DFT results

When Ptᵢ migration in RuSi [Pm3̄m, No. 221] is calculated with PBEsol on r2SCAN geometries (remark: not checked against measurements), the barrier to long-range 3D migration is 0.54 eV, the solution energy at the highest saddle point, relative to bulk Pt is 8.29 eV, the relative energy of the true interstitial configuration, referenced to the most stable configuration with the atom on a host site is 0.26 eV and the diffusion barrier between interstitial sites, excluding paths that rest on a host atom's site is 0.29 eV.
When Ir diffusing by the vacancy mechanism in RhAl [Pm3̄m, No. 221] (on Rh's site, paired with a vacancy of Rh) is calculated with DFT-r2SCAN (remark: not checked against measurements; activation energies built on it missed their lab check), the barrier to long-range 3D migration is 4.39 eV and the energy of the highest solute–vacancy exchange transition state above the lowest-energy solute–vacancy pair is 4.39 eV.
When diffusion of the pair of substitutional Ti and a vacancy on Ni sites along the Σ7 (321)[-111] symmetric tilt grain boundary in CsCl-type NiAl is calculated with RPBE (remark: not checked against measurements), the migration energy barrier in the [1̄11] direction is 2.30 eV, the migration energy barrier in the [14̄5] direction is 2.59 eV, the migration barrier along the easiest direction, referenced to bulk is -0.17 eV and the migration barrier in the easiest direction minus the bulk's, plus the segregation energy is -1.17 eV.
We ran RPBE on r2SCAN geometries on Na migration by the vacancy mechanism in Ni2Si [Pnma] (on Ni's site, paired with a vacancy of Ni, axes b < a < c) (remark: not checked against measurements; activation energies built on it missed their lab check) and found that its diffusion barrier along [100] is 1.33 eV, its in-plane (001) migration barrier, upper bound is 1.53 eV, its upper-bound activation energy for migration in three dimensions is 1.66 eV and its energy of the highest solute–vacancy exchange transition state above the lowest-energy solute–vacancy pair is 1.10 eV.
We ran RPBE on r2SCAN geometries on Mn migration by the interstitial mechanism in W2N [I41/amd] (remark: not checked against measurements; the host's order may not be its lowest) and found that its barrier to long-range 3D migration is 1.05 eV and its solution energy at the highest saddle point, relative to bulk Mn is 5.46 eV.
We ran optB86b-vdW on r2SCAN geometries on Beᵢ migration in Mo₂C [Pbcn, No. 60] (axes a < c < b) (remark: not checked against measurements) and found that its migration barrier within the (010) plane is 1.96 eV, its barrier to long-range 3D migration is 2.08 eV and its solution energy at the highest saddle point, relative to bulk Be is 3.61 eV.
When La diffusing by the vacancy mechanism in Ni₃Si [Pm3̄m, No. 221] (on Ni's site, paired with a vacancy of Ni) is calculated with optB86b-vdW on r2SCAN geometries (remark: not checked against measurements; an upper bound; activation energies built on it missed their lab check), the barrier to long-range 3D migration is 2.41 eV and the energy of the highest solute–vacancy exchange transition state above the lowest-energy solute–vacancy pair is 2.21 eV.
We ran DFT-PBEsol on diffusion of the interstitial N along the coincidence interface of Al3Sc(111) with N-terminated TiN(111) (matched at 1:4 surface cells, rotated by 0°, TiN strained by -3.4% and -3.4%) (remark: the same calculation in r2SCAN missed its lab check; an idealized interface) and found that its migration energy barrier in the [101̄] direction is 0.21 eV, its migration energy barrier in the [1̄21̄] direction is 0.21 eV, its migration barrier along the easiest direction, referenced to bulk is -0.89 eV and its migration barrier in the easiest direction minus the bulk's, plus the segregation energy is -0.86 eV.